transition-state theory on rev-vdW-DF2 on r2SCAN+rVV10 geometries run on densified SiO2 glass, one H2O molecule (remark: not checked against measurements; the glass is a bond-switching model; may hold only below about 10^5 Pa; uncertain by an order of magnitude or more; a real film may be far more permeable; in some cells a lower path may be missing) finished: log10 of the permeability coefficient in mol/(m·s·Pa) at infinite dilution and 25 °C, median over 5 simulation cells = -32.2
transition-state theory on r2SCAN on r2SCAN+rVV10 geometries run on organosilicate glass (SiCOH) with two methyl groups to three Si (modelled as Si27C18O45H54), one CH4 molecule (remark: not checked against measurements; the glass is a bond-switching model; uncertain by an order of magnitude or more; a real film may be far more permeable; in some cells the gas only turns or shifts at the saddle, or one of the path's saddles is unconfirmed, so the barrier may be too low, or a lower path may be missing, or the top is approximate, as no saddle converged, or what the saddle joins is unconfirmed, or the barrier is only a lower bound for its path) finished: log10 of the permeability coefficient in mol/(m·s·Pa) at infinite dilution and 25 °C, median over 5 simulation cells = -21.5, log10 of the permeability coefficient in mol/(m·s·Pa) at infinite dilution and 200 °C, median over 5 simulation cells = -18.7, log10 of the permeability coefficient in mol/(m·s·Pa) at infinite dilution and 400 °C, median over 5 simulation cells = -17.3